According to r2SCAN meta-GGA, GaSbO4 (space group Cmmm) (at 300 K) has a cubic forces at classical thermal displacements percent of harmonic of 12, a four phonon percent of heat carrying phonons scattering of 4 and a tunnelling percent of conductivity of 1. At the r2SCAN meta-GGA level, K3BiO4 (space group P-1, #2) (temp. 300 K) shows a frequency below which heat is carried in 100 nm grains (50%) of 39 cm-1 and a frequency below which heat is carried in 100 nm grains (90%) of 165 cm-1. According to r²SCAN+U, LiSrCoF6 (space group P21/c, #14) has an isochoric specific heat at 298 K of 0.714 J/(g K). According to r2SCAN meta-GGA, olivine-type Mg2SnS4 has an energy of formation of -1.2 eV per atom. At the r2SCAN meta-GGA level, CsBiNb2O7 (space group Pmc21) (at 300 K) shows a median speed (heat carriers along the worst direction) of 1.8 km/s and a median lifetime (heat carriers along the worst direction) of 19 ps. According to r²SCAN with spin–orbit coupling, holes in CdSb-type ZnSb (remark: The undoped crystal's own electrons and holes change the coefficient by 10 μV/K or more up to 10¹⁹ per cm³ at 600 K and up to 10¹⁹ at 900 K, and the second set's often at heavier doping and lower temperature too. Those values, of which some even have their sign reversed, hang on the gap, and on giving electrons and holes the same relaxation time. r2SCAN usually makes a gap too narrow. HSE06 gives these bands a gap of 0.57 eV) has a Seebeck coefficient at 600 K (doping 1e+18 per cm³) of 80 μV/K, a Seebeck coefficient at 600 K (doping 1e+19 per cm³) of 252 μV/K and a Seebeck coefficient at 600 K (doping 1e+20 per cm³) of 106 μV/K. According to r²SCAN with spin–orbit coupling, holes in Sr6GeO8 (space group Fm-3m, #225) has a Seebeck coefficient at 900 K (doping 1e+18 per cm³) of 812 μV/K, a Seebeck coefficient at 900 K (doping 1e+19 per cm³) of 613 μV/K, a Seebeck coefficient at 900 K (doping 1e+20 per cm³) of 415 μV/K and a Seebeck coefficient at 900 K (doping 1e+21 per cm³) of 217 μV/K. According to r2SCAN meta-GGA, AuAsO4 (space group I-4) has a static permittivity of 7. At the r²SCAN+U level, perovskite ScCrO3 shows a rms displacement at 298 K (O, a) of 0.069 Å, a rms displacement at 298 K (O, b) of 0.080 Å and a rms displacement at 298 K (O, c) of 0.072 Å. According to r2SCAN meta-GGA, BaAl4 (space group I4/mmm, #139) has a rms displacement at 298 K (Ba, c) of 0.102 Å, a rms displacement at 298 K (Ba, perpendicular to c) of 0.087 Å, a rms displacement at 298 K (Al, c) of 0.092 Å and a rms displacement at 298 K (Al, perpendicular to c) of 0.107 Å. At the r²SCAN+rVV10 level, Ba3SeF3 (space group R-3, #148) shows a vibrational free energy (50 K) of 25 meV/atom, a vibrational free energy (100 K) of 20 meV/atom, a vibrational free energy (200 K) of -3 meV/atom, a vibrational free energy (298 K) of -38 meV/atom, a vibrational free energy (600 K) of -187 meV/atom and a vibrational free energy (1000 K) of -444 meV/atom. According to r²SCAN+U, BiFeSbO6 (space group P-3, #147) has a rms displacement at 298 K (Bi, c) of 0.064 Å, a rms displacement at 298 K (Bi, perpendicular to c) of 0.068 Å, a rms displacement at 298 K (Fe, c) of 0.081 Å, a rms displacement at 298 K (Fe, perpendicular to c) of 0.061 Å, a rms displacement at 298 K (Sb, c) of 0.064 Å and a rms displacement at 298 K (Sb, perpendicular to c) of 0.053 Å.